At the r²SCAN level, lanthanum hexaboride (Pm-3m, No. 221) (on the lattice of EuB6) shows a density of states within about 0.2 eV of the Fermi level of 0.125 states/eV per atom.
According to GGA-PBE, Hg2BiBr (R-3m) has a density of states within about 0.2 eV of the Fermi level of 0.471 states/eV per atom and a mean Fermi velocity of 5.738 10⁵ m/s.
At the GGA-PBEsol level, AgCuMn₂Sb₂ (P-4m2, No. 115) (-0.75% biaxial strain in the (001) plane) shows a density of states within about 0.2 eV of the Fermi level of 0.537 states/eV per atom, a largest spin moment on one atom of 3.477 μB, an energy relative to the unstrained cell of 0.586 meV/atom and a mean in-plane stress, positive in tension of -0.701 GPa.
According to LDA, HgLu (Pm-3m, No. 221) (on the lattice of LuAu) has a density of states within about 0.2 eV of the Fermi level of 0.777 states/eV per atom and a mean Fermi velocity of 4.673 10⁵ m/s.
At the rev-vdW-DF2 level, GaSe (P63/mmc) (+1% biaxial strain in the (11-20) plane) shows a density of states within about 0.2 eV of the Fermi level of 0.304 states/eV per atom, an energy relative to the unstrained cell of 1.932 meV/atom and a mean in-plane stress, positive in tension of 1.265 GPa.
At the GGA-PBE level, COV₂ (P-6m2, No. 187) shows a density of states within about 0.2 eV of the Fermi level of 0.412 states/eV per atom and a mean Fermi velocity of 2.539 10⁵ m/s.
At the r²SCAN level, Ru₂TiW (P4/mmm, No. 123) shows a density of states within about 0.2 eV of the Fermi level of 0.669 states/eV per atom and a mean Fermi velocity of 4.640 10⁵ m/s.
At the LDA level, FeNi2Ge (P4/mmm) (remark: not the ground state) shows a density of states within about 0.2 eV of the Fermi level of 0.839 states/eV per atom, a mean Fermi velocity of 1.873 10⁵ m/s, a spin polarisation near the Fermi level of -70.11 % and a largest spin moment on one atom of 2.027 μB.
According to r²SCAN, Ir3Si (Pm-3m) (on the lattice of Ni3Si) has a density of states within about 0.2 eV of the Fermi level of 0.642 states/eV per atom.
According to GGA-PBEsol, PtNiCuAl3 (P3m1) has a density of states within about 0.2 eV of the Fermi level of 0.251 states/eV per atom, a Drude plasma energy (mean over directions) of 5.979 eV, a Drude plasma energy (in the basal plane) of 6.395 eV, a Drude plasma energy (along c) of 5.044 eV, a resistivity times mean free path, ρλ (mean over directions) of 12.19 10⁻¹⁶ Ω m² and a resistivity times mean free path, ρλ (in the basal plane) of 10.80 10⁻¹⁶ Ω m².
At the PBEsol+U level, CuMgO₂ (P-6m2, No. 187) (+2% biaxial strain in the (0001) plane, other dimensions held) shows a density of states within about 0.2 eV of the Fermi level of 0.331 states/eV per atom, a mean Fermi velocity of 3.399 10⁵ m/s and a mean in-plane stress, positive in tension of 5.253 GPa.
At the PW91 level, VGa2 (P6422) shows a density of states within about 0.2 eV of the Fermi level of 0.861 states/eV per atom.
At the optB88-vdW level, NbSi₄Ta₂Ti (Pmm2, No. 25) shows a density of states within about 0.2 eV of the Fermi level of 0.469 states/eV per atom.
At the r²SCAN level, CaNbO₆SrZr (F-43m, No. 216) shows a density of states within about 0.2 eV of the Fermi level of 0.213 states/eV per atom.
According to LDA, rutile tantalum dioxide has a density of states within about 0.2 eV of the Fermi level of 0.394 states/eV per atom.
According to GGA-PBE, Ga₃Zr (I4/mmm, No. 139) has a density of states within about 0.2 eV of the Fermi level of 0.290 states/eV per atom and a mean Fermi velocity of 7.182 10⁵ m/s.